With r²SCAN+U, we obtain for Li3Ni4NbO8 (C2/m) a calculated density of 5.33 g/cc and a signed distance to the hull of all other phases (positive above) of 58 meV atom⁻¹. With r²SCAN, we obtain for monoclinic TaGdSr2O6 (P2_1/c, monoclinic) a calculated density of 7.05 g/cc, a signed distance to the hull of all other phases (positive above) of -31 meV atom⁻¹ and a cohesive energy per atom of 6.68 eV per atom. With r²SCAN, we obtain for calcite-type AlBO3 a calculated density of 3.61 g/cc, a signed distance to the hull of all other phases (positive above) of 2 meV atom⁻¹ and a cohesive energy per atom of 6.60 eV per atom. With r²SCAN, we obtain for rhombohedral Cu3K3P2 (R-3m, rhombohedral) a calculated density of 3.32 g/cc, a signed distance to the hull of all other phases (positive above) of -48 meV atom⁻¹ and a cohesive energy per atom of 3.04 eV per atom. Calculations on rhombohedral Ni3CuO6 (R3, rhombohedral) with r²SCAN yield a calculated density of 6.18 g/cc, a signed distance to the hull of all other phases (positive above) of 15 meV atom⁻¹, a cohesive energy per atom of 4.45 eV per atom and an electronic DOS g(E_F) of 0.22 per eV per atom. Calculations on rhombohedral Au5Ag3S4 (R-3m, rhombohedral) with PBEsol yield a calculated density of 8.18 g/cc. With r²SCAN, we obtain for ScPtBi (F-43m) a calculated density of 10.92 g/cc, a signed distance to the hull of all other phases (positive above) of -176 meV atom⁻¹, a cohesive energy per atom of 5.06 eV per atom and an electronic DOS g(E_F) of 0.01 per eV per atom. With r²SCAN+rVV10, we obtain for tetragonal AlTl2F5 (P4/mmm, tetragonal) a calculated density of 6.24 g/cc, a signed distance to the hull of all other phases (positive above) of 25 meV atom⁻¹ and a cohesive energy per atom of 4.54 eV per atom. With r²SCAN, we obtain for hexagonal BeCoB (P-62m, hexagonal) (nonmagnetic calculation) a calculated density of 5.88 g/cc, a cohesive energy per atom of 5.12 eV per atom and an electronic DOS g(E_F) of 0.636 per eV per atom. With PBE, we obtain for hexagonal ZrC (P6_3/mmc, hexagonal) a calculated density of 6.58 g/cc, a cohesive energy per atom of 7.72 eV per atom and an electronic DOS g(E_F) of 0.16 per eV per atom. In the lab, ZrC (Fm-3m) shows a density of 6.7 g/cm³ (theoretical density). In the lab, ZrC (cubic, Fm-3m) shows a cohesive energy of 7.92 eV per atom (atomization energy from thermochemical data at 298 K). Calculations on trigonal FeCaLiF6 (P312, trigonal) with r²SCAN+U yield a calculated density of 3.24 g/cc. Calculations on tetragonal Ag2BaGe2 (I4/mmm, tetragonal) with r²SCAN+rVV10 yield a calculated density of 7.33 g/cc, a signed distance to the hull of all other phases (positive above) of 13 meV atom⁻¹, a cohesive energy per atom of 3.71 eV per atom and an electronic DOS g(E_F) of 0.34 per eV per atom. Calculations on rhombohedral HgPbTl2F6 (R3, rhombohedral) with r²SCAN+rVV10 yield a calculated density of 8.55 g/cc and a cohesive energy per atom of 3.38 eV per atom. With r²SCAN, we obtain for cubic WSnBa2O6 (Fm-3m, cubic) a calculated density of 7.02 g/cc, a signed distance to the hull of all other phases (positive above) of 186 meV atom⁻¹ and a cohesive energy per atom of 5.71 eV per atom. With r²SCAN, we obtain for orthorhombic La2SeS2 (Pnma, orthorhombic) a calculated density of 5.33 g/cc, a signed distance to the hull of all other phases (positive above) of -9 meV atom⁻¹ and a cohesive energy per atom of 5.73 eV per atom. With r²SCAN, we obtain for monoclinic PaYRa2O6 (C2/m, monoclinic) a calculated density of 8.32 g/cc, a signed distance to the hull of all other phases (positive above) of -101 meV atom⁻¹ and a cohesive energy per atom of 6.63 eV per atom. With r²SCAN+rVV10, we obtain for Nd2Sn3Sb5 (I4/mmm) a calculated density of 6.78 g/cc and an electronic DOS g(E_F) of 0.477 per eV per atom. With r²SCAN, we obtain for trigonal GaYGe (P3m1, trigonal) a calculated density of 6.09 g/cc, a signed distance to the hull of all other phases (positive above) of 5 meV atom⁻¹, a cohesive energy per atom of 4.34 eV per atom and an electronic DOS g(E_F) of 0.13 per eV per atom. Calculations on Li5Zn2Al (P21/m) with PBE yield a calculated density of 2.54 g/cc, a signed distance to the hull of all other phases (positive above) of 5 meV atom⁻¹, a cohesive energy per atom of 1.89 eV per atom and an electronic DOS g(E_F) of 0.31 per eV per atom. Calculations on rhombohedral U5C2OS2 (R3m, rhombohedral) with r²SCAN yield a calculated density of 12.01 g/cc, a cohesive energy per atom of 6.45 eV per atom and an electronic DOS g(E_F) of 0.99 per eV per atom. With r²SCAN, we obtain for rhombohedral Y3CaH6 (R-3m, rhombohedral) a calculated density of 3.62 g/cc, a signed distance to the hull of all other phases (positive above) of 54 meV atom⁻¹, a cohesive energy per atom of 3.51 eV per atom and an electronic DOS g(E_F) of 0.34 per eV per atom. Calculations on cubic Be2PdMn (Fm-3m, cubic) with r²SCAN yield a calculated density of 6.76 g/cc, a signed distance to the hull of all other phases (positive above) of 47 meV atom⁻¹, a cohesive energy per atom of 4.09 eV per atom and an electronic DOS g(E_F) of 0.28 per eV per atom. With r²SCAN+U, we obtain for monoclinic Co3LiO6 (C2/m, monoclinic) a calculated density of 4.71 g/cc and a signed distance to the hull of all other phases (positive above) of 83 meV atom⁻¹. With r²SCAN, we obtain for tetragonal BeSr2N2 (I4/mmm, tetragonal) a calculated density of 4.09 g/cc, a signed distance to the hull of all other phases (positive above) of -32 meV atom⁻¹ and a cohesive energy per atom of 4.38 eV per atom.